Computed values

USi (space group Pnma) | DFT (r2SCAN) | formation energy: -0.39 eV per atom [lab value: formation enthalpy = -80.3 kJ/mol (orthorhombic)]